With DFT-HSE06, we obtain for a Ge_La center in hexagonal La2O3 (N↑ − N↓ equivalent to 0 μB at q = -1 and 1 μB at q = -2) (remark: one charge is never the lowest (negative U)) a (−1/−2) double acceptor level above the valence band of 4.78 eV and a (−1/−2) double acceptor level below the conduction band of 0.46 eV.
Calculations on a Ti atom (bonded to 4 Cl, and to O of the surface) of intact adsorbed TiCl4 on hydroxylated (001) surface of anatase TiO2 with 4.7 terminal OH groups per nm² (0.78 nm⁻² coverage) with PBEsol ΔSCF on r2SCAN+rVV10 geometries (remark: its lab check passed, but had no case like this; the real surface's full reconstruction is left out; its calibration, in a metal, may not carry over; a bond of the surface opens; less sure, as electrons probably drifted into a level that the hole pulls down; less sure for a transition metal in a compound) yield a Ti 2p3/2 binding energy (referenced to the vacuum level of the adsorbate-free surface, calibrated to one measured line) of 463.15 eV.
With harmonic transition-state theory on r2SCAN+rVV10//rev-vdW-DF2, we obtain for the reaction SiN(CH3)2* → N(CH3)2* + Si* on Ru/Si-terminated CsCl-type RuSi(110) precovered with 6.2 C per nm² (supercell area of 0.97 nm²) (remark: the same calculation in rev-vdW-DF2 missed its lab check on clean surfaces' barriers; the surface itself rearranges; the layer rearranges into a higher form than its reference, and a lower one may exist; an adsorbed state may be short-lived; the saddle has no imaginary mode on a rigid slab; may include a further rebuilding of the surface; the barrier may be too low, as DFT didn't follow the whole path; the saddle is mainly another motion than the bond's breaking) a 200 °C forward rate constant, log10(k/s⁻¹) of 1.4, a 300 °C forward rate constant, log10(k/s⁻¹) of 3.3 and a 400 °C forward rate constant, log10(k/s⁻¹) of 4.7.
With LAK on r2SCAN geometries, we obtain for an O atom (bonded to 2 In and 1 Ga at 1.84 to 2.17 Å) in amorphous In-Ga oxide (In:Ga = 2:1) (defect-free, quenched sample 7) (remark: such values missed their lab check; a learned potential made the glass) an electric quadrupole coupling constant C_Q of the O-17 nucleus of 4.65 MHz.
Calculations on the aqueous-phase reaction of HF2⁻ with Si(SiH3)F2-SiH3 (Si cluster model) that breaks the Si-Si bond (1 M etchant, 2 more waters treated explicitly, associative channel) with r2SCAN-D4/SMD//B3LYP-D4 (remark: this method missed its lab check) yield an activation free energy at 25 °C (largest rise from the reactants or any earlier minimum) of 57.6 kJ mol⁻¹ and a log10 of the Eyring rate constant per bond (s⁻¹) at 25 °C and 1 M etchant of 2.7.
Calculations on a surface Rh atom (bonded to 9 Rh, and to C and Co of the adsorbate; 0.2 Å above the adsorbate-free surface's top heavy atom; one of 2 alike) beside intact adsorbed CoCp2 on bare Rh(111) (coverage 1.01 per nm²) with PBEsol ΔSCF on r2SCAN+rVV10 geometries (remark: its lab check passed, but had no case like this; partly dissociated, with a bond stretched by over 18%; includes a rearrangement of the slab) yield a Rh 3d5/2 core-level binding energy (CLBE, Fermi-level reference, aligned to one measured peak) of 307.03 eV and a rhodium 3d5/2 core-electron binding energy shift (ΔCEBE) from the same level in the substrate of -0.19 eV.
Calculations on Ge on Si's site next to S on Si's site in diamond cubic Si (Fd-3m) (charge +1, spin 1/2, about C3v symmetry, nucleus: Si with 4 Si at 2.35 to 2.36 Å, 5.76 Å from the atom with the most spin, mean of 3 alike) with PBEsol on HSE06 geometries (remark: the isotropic part lacks core polarization) yield an isotropic part of the ²⁹Si hyperfine tensor of -24.5 MHz and an anisotropic ²⁹Si hyperfine constant b (A∥ = a + 2b) of -1.13 MHz.
With r2SCAN with half a core hole, we obtain for a hydroxyl's O at interstitial H (charge +1) in amorphous multicomponent oxide with In, Ga and Zn cations in a mole ratio of 4:2:3 (remark: such values missed their lab check; a learned potential made the glass; some sites aren't minima in HSE06; some sites include a lasting rearrangement of the glass) a photon energy at which the O K-edge absorption cross-section rises to 0.25 Mb (mean of 24 sites, 1 eV broadening, calibrated on the experimental ZnO peak) of 533.38 eV, a minimum O K-edge absorption onset over 24 sites (cross-section threshold 0.25 Mb, 1 eV broadening, calibrated to the measured ZnO peak) of 532.40 eV, an O K-edge onset (σ = 0.25 Mb, 1 eV broadening, calibrated to expt. ZnO peak, max. of 24 sites) of 534.17 eV, a standard deviation (1σ) of the O K-edge absorption onset over 24 sites of 0.40 eV, an average O K-edge XAS onset for the 6 atoms with 2 In and 1 Zn nearest neighbors (σ_abs = 0.25 Mb, 1 eV broadening, calibrated against the measured peak of ZnO) of 533.20 eV and a 4-site average of the K-shell photoabsorption threshold Eth of O in 3-fold In coordination (0.25 Mb crossing, 1 eV smearing, calibrated to the experimental ZnO peak position) of 533.27 eV.
With r2SCAN+rVV10, we obtain for the etch step (*O)2Si(OH)2 + H2O(g) → (*O)Si(OH)3 + *OH (H2O breaking the Si-O back bond, with a neighbouring group of the surface as the proton's relay; once the site has reacted with 1 H2O) on amorphous SiO2 surface with 1.4 free OH/nm² (surface Si with pre-reaction bonds to O of 1.61, 1.63, 1.63 and 1.64 Å, of which the 1.63 Å one breaks, lateral cell area 1.45 nm²) (remark: one patch of a glass that a learned potential made; one site of one small amorphous model; other bonds change too; the surface is metastable, as it has a lower form; charges from the smooth valence density) a Bader charge summed over all atoms from the incoming gas in the adsorbed-product configuration of -0.11 e.
Calculations on V_As defect in the interface region of Al2O3 on In0.5Ga0.5As(110) (depth 9.1 Å into In0.5Ga0.5As from interface 2 (bottom In0.5Ga0.5As(110)/Al2O3 interface), bonded to 2 Ga and 2 In) with HISS (remark: one site in one model; one charge is only metastable; the defect moves or rebonds away from this site; the same calculation in HSE06 missed its lab check) yield a Fermi level position above the In0.5Ga0.5As VBM where the stable charge state changes between -1 and -3 of 1.24 eV and a Fermi level position above the In0.5Ga0.5As VBM where the stable charge state changes between -2 and -3 of 1.17 eV.
Calculations on a C atom (in C3H7O; bonded to 3 H and C; one of 2 alike) of reacted iPrOH (split into C3H7O (on Hf) and H (on O)) on bare m-HfO2(001) surface (0.95 nm⁻² coverage) with HSE06 ΔSCF on r2SCAN+rVV10 geometries (remark: not checked against measurements; the surface is metastable, as it has a lower form; other products may be lower) yield a C 1s CLS referenced to C bonded to 3 H and C in the free iPrOH molecule, mean of 2 such atoms of -0.63 eV.
Calculations on layered hexagonal (held flat) AlN with Zn on 8.33% of the cation sites and Ti on 8.33% of the cation sites (clamped to the wurtzite phase's (0001) plane at +1% biaxial strain, one quasi-random Al40Zn4Ti4N48 cell) with r2SCAN+rVV10 (remark: not checked against measurements) yield a unit-cell edge length a of 3.169 Å and a cell length c of 4.407 Å.
With DFT-r2SCAN, we obtain for a Ga atom (bonded to 4 O; 2.57 Å from the defect) at interstitial H (charge -1; as a hydroxyl; nearest metals Ga at 2.5 Å, Ga at 2.6 Å, Ga at 2.8 Å, Ga at 3.0 Å and Ga at 3.2 Å) in a-InGaO (In:Ga = 1:5) (remark: not checked against measurements; a learned potential made the glass; metals trap two of the electrons, and in HSE06 such forms are almost never as stable as charge +1; includes a lasting rearrangement of the glass; without the cell's charged background, about 0.2 eV higher per unit of positive charge; with the core hole its sign may differ) an initial-state contribution to the Ga 1s binding energy shift from the average over Ga atoms in the defect-free film of -0.06 eV and an initial-state chemical shift of the Ga 1s XPS binding energy from the same atom's defect-free value of -0.02 eV.
Calculations on the band of the O-H stretch of hydrogen-bonded OH bonded to Si (7 modes per cell) at the reacting site before the step O-H* + Hf(NMe2)4 → O-Hf(NMe2)3* + HNMe2 on 4H-SiC(0001) with 1 ML of OH atop the surface Si atoms (1.0 nm² surface cell) with rev-vdW-DF2 (remark: an idealized termination) yield an avg. bond length (stretching bonds) of 0.983 Å.
Calculations on gaseous GeF4(NH3) (name: amminetetrafluorogermanium) with binary-encounter-Bethe (BEB) theory on G0W0 levels//ωB97X-D3(BJ) (remark: this method missed its lab check) yield a maximum total electron ionization cross section σ_max of 10.2 Å².
Calculations on the H-O pair (interstitial H and interstitial O) in Co (Fm-3m) (108-site supercell) with DFT-r2SCAN yield a distance between the hydrogen and oxygen atoms in the most energetically favorable arrangement found of 2.52 Å.
With DFT-r2SCAN, we obtain for extra Na atom at an interstitial site near the SiO2/Si3N4 interface (host a-Si3N4, depth from interface 2: 4.4 Å, bonded neighbors: 4 N at q = +1, 4 N at q = -1) (remark: one site in one model; the same calculation in HSE06 missed its lab check) a (+1/-1) charge transition level above the VBM of amorphous Si3N4 of 1.57 eV.
With DFT (LDA), we obtain for Er-substituted polar orthorhombic ZrO2 with Er on 6.25% of cation sites and 1.56% of the O sites vacant to compensate it (Zr30Er2O63 SQS (one configuration), (001) film strained biaxially by 0%, collective polarization reversal, o-t-o path) (remark: not checked against measurements) an activation barrier for ferroelectric switching of 27.7 meV per formula unit, an energy offset of the reversed-polarization state from the starting state, without dopant migration of 11.3 meV per formula unit and a Psp (half the switching charge along c) of 50.7 μC/cm².
Calculations on a free-standing (010) film of 10 cation layers cut from θ (C2/m) Al2O3 (indexed on a 11.8 × 2.9 × 5.6 Å cell, with 3 HF taken up on each face per 64 Å² cell) with r2SCAN+rVV10 (remark: not checked against measurements) yield an average M–OH bond length for surface OH coordinated to 2 cations of 1.85 Å and an avg. OH Bader charge (at the surface, bound to 2 cations) of -0.85 e.
Calculations on the Ta_Zr-Sr_Zr associate in m-O2Zr (charge 0, spin 1/2, about C1 symmetry, nucleus: Zr with 7 O at 2.04 to 2.24 Å, 3.13 Å from the atom with the most spin) with DFT-HSE06 (remark: this charge is never the stable one; the isotropic part is numerically unsure by about 3 MHz; the isotropic part lacks core polarization) yield a zirconium-91 principal hyperfine coupling (smallest in magnitude) of 4.13 MHz, a zirconium-91 principal hyperfine coupling (intermediate in magnitude) of 4.16 MHz and a ⁹¹Zr principal hyperfine coupling constant of largest magnitude of 4.69 MHz.
With DFT-r2SCAN, we obtain for rhombohedral (R3m) InGaZnO4 in which 6.25% of the Zn is replaced by Y ([Y] = 7.7×10²⁰ cm⁻³) (Ga and Zn ordered into separate layers, periodic impurities in the neutral charge state, lattice vectors from r2SCAN before doping, SOC off) (remark: the same calculation in HSE06 missed its lab check) an absorption-edge blueshift of the pristine host in the rigid-band approximation (RBA) at equivalent electron doping of 1.005 eV, an optical effective mass for the same electron doping modeled by a rigid Fermi-level shift in the undoped host of 0.391 mₑ and a rigid-band unscreened plasma energy of the pristine host at equal electron density of 1.64 eV.
With r2SCAN+rVV10 on rev-vdW-DF2 geometries, we obtain for an ordered monolayer of the alcohol C18H38O (R-OH → RO* + H*, R = octadecyl, H* on a surface anion) on bare tetragonal SrTiO3(001), TiO2-ended (remark: not checked against measurements; a small difference, which magnifies errors; at one density or more, protons moved, so the layer isn't quite the equation's product) a reaction energy per additional molecule as coverage goes from 3.30 to 4.95 nm⁻² (negative if favourable) of -2.8 eV.
Calculations on the transition state of the gas-phase silylation Co(acac)2 + SiHCl3 → Co(SiCl3)(acac) + Hacac (quartet path; Hacac: acetylacetone (enol), acac: acetylacetonate) with ωB97X-D3(BJ) yield an abs(ν_imag) of 1247 cm^-1, a length of the additional Co-H bond between the two reactants of 1.82 Å, a Co-H Mayer bond order (extra bond between the reactants) of 0.19, a sum of Hirshfeld charges on the atoms of the first reactant of 0.11 e and a total spin population on the atoms of the first reactant of 2.91.
With DFT-r2SCAN, we obtain for the V_O-B_Si associate in hafnon (HfO4Si) (charge +1, Cs symmetry, local vibrational mode: the 3rd highest of 3, in a phonon gap) (remark: its lab check passed, but had no case like this) a harmonic wavenumber ν̃ of 731 cm^-1 and a harmonic vibrational frequency with the defect's ¹¹B replaced by ¹⁰B of 757 cm^-1.
Calculations on iron interstitial in methylated silica glass (SiCOH) with two methyls per three silicon atoms (q = 0, ensemble mean over amorphous models, lowest-energy site in each) with HSE06 on r2SCAN geometries (remark: not checked against measurements; the glass is a bond-switching model) yield a solution energy relative to a free Fe atom of -0.70 eV.
With r2SCAN-D4//ωB97X-D3(BJ), we obtain for the gas-phase ligand exchange Al(CH3)2Cl + Si(CH3)3(N(CH3)2) → Al(N(CH3)2)(CH3)Cl + Si(CH3)4 (remark: not checked against measurements) a ΔH‡ (298 K, singlet path, vs. separated reactants) of 48.8 kJ mol⁻¹.
Calculations on one Ar atom in Ta3N5 in non-crystalline form (at one cell's bottleneck, in a ring of 5 Ta and 5 N atoms, centred 1.68 Å from the nearest atom of the undisturbed glass, closest contact Ar to N 2.50 Å) with transition-state theory on r2SCAN+rVV10 (remark: not checked against measurements; a learned potential made the glass; bonds of the glass change; a lower path may be missing; uncertain by an order of magnitude or more; a real film may be far more permeable) yield a log₁₀[P/(mol m⁻¹ s⁻¹ Pa⁻¹)] (that cell, dilute gas, 25 °C) of -96.2, a log₁₀[P/(mol m⁻¹ s⁻¹ Pa⁻¹)] (that cell, dilute gas, 200 °C) of -66.0 and a log₁₀[P/(mol m⁻¹ s⁻¹ Pa⁻¹)] (that cell, dilute gas, 400 °C) of -50.7.
Calculations on an isolated Ru adatom at the A-type step (square microfacet) of Ru(0001), with every third edge site occupied by Si with DFT-PBEsol (remark: the same calculation in r2SCAN+rVV10 missed its lab check on barriers; a lower route may have been missed; functionals disagree on its spin; the added element's arrangement is assumed) yield a terrace hopping barrier, upper terrace of 0.727 eV.
Calculations on non-polar orthorhombic (Pbcn) HfO2 with Se on 3.12% of the anion sites (unstrained Hf32O62Se2 supercell) with r2SCAN+rVV10 (remark: not checked against measurements) yield a minimum pseudocubic lattice parameter of 4.962 Å, a pseudocubic lattice parameter bpc, with apc ≤ bpc ≤ cpc of 5.229 Å and a longest pseudocubic axis of 5.726 Å.
With optB88-vdW//rev-vdW-DF2, we obtain for the reaction MoO2Cl2* + SiI3* → MoO2Cl* + SiClI3* on Si-terminated hexagonal MoSi2(10-11) (remark: the same calculation in rev-vdW-DF2 missed its lab check; the surface itself rearranges; an adsorbate has partly split; a lower path, on which other bonds change too, may exist) a barrier height from the separately adsorbed reactants of 2.06 eV.
Calculations on the reaction NH2* + aniline → NHPh* + NH3 (surface group's replacement) on β-Si3N4(0001) with 6.0 NH2 and 6.0 NH per nm² (1.50 nm² cell) with r2SCAN+rVV10 yield a highest occupied level of the slab relative to the vacuum level before the reaction of -4.24 eV, an E_LUMO − E_vac of the slab before reaction of -0.54 eV, an E_HOMO − E_vac of the slab after the reaction step with any gaseous product removed of -4.53 eV and a vacuum-aligned lowest empty level of the slab after reaction and purge of any gaseous product of -0.73 eV.
Calculations on Zn2SnO4 (P4122) with 25% Ce substitution for Sn (3.1×10²¹ cm⁻³) (non-SOC calculation, ordered array of neutral impurities, host at its undoped r2SCAN lattice constants) with DFT-r2SCAN (remark: not checked against measurements) yield a mean energy of the Ce f level in the conduction band (above the valence band edge) of 2.73 eV, a bottom of the Ce f level in the conduction band (above the valence band edge) of 2.29 eV, a top of the Ce f level in the conduction band (above the valence band edge) of 3.36 eV, a filling of the Ce f level in the conduction band of 0.0 % and a share on Ce of the Ce f level in the conduction band of 94 %.